First-principles data

formula  symmetry  theory  remark  result
Sc<sub>2</sub>Mn<sub>3</sub>Fe  P6<sub>3</sub>/mmc, no. 194  DFT (PBEsol)  -  lattice parameter a 4.754 Å; c-axis lattice parameter 8.135 Å; calculated density 6.478 g/cm³; mean nearest-neighbour (NN) spacing 2.505 Å
CuIn<sub>5</sub>  P4/mmm, no. 123  hybrid DFT (HSE06)  doubtful  density of states N(E) averaged over approximately E<sub>F</sub> ± 0.2 eV 0.395 states/eV per atom
TiZrCN  P4mm, no. 99  HSE12s  -  theoretical bandgap energy 0.00 eV
RuAg<sub>7</sub>  I4/mmm, no. 139  MACE-MPA-0 (machine-learned potential)  -  Hill-averaged shear modulus G<sub>H</sub> 35.48 GPa; E<sub>Hill</sub> 95.07 GPa; highest zone-center phonon frequency of the computed cell 162.8 cm^-1; Voigt-Reuss-Hill Poisson ratio ν<sub>VRH</sub> 0.340; polycrystalline longitudinal sound velocity 3.783 km s⁻¹; polycrystalline shear wave velocity 1.863 km s⁻¹
YScCO  R-3m, no. 166  SevenNet-0 (machine-learned potential)  -  cell volume per atom 15.6 Å3/atom
Sr<sub>2</sub>Ti<sub>2</sub>Sb<sub>2</sub>OF<sub>2</sub>  I4/mmm, no. 139  SevenNet-0 (machine-learned potential)  -  E<sub>form</sub> -2.25 eV atom⁻¹
ZnHfNbC  P2/m, no. 10  DFT (r2SCAN)  -  theoretical bandgap energy 0.00 eV
YScRh<sub>2</sub>Te<sub>2</sub>  P-4m2, no. 115  PET-OMat-S (machine-learned potential)  -  min. optical phonon freq. at Γ (imag. as negative) 107.2 cm^-1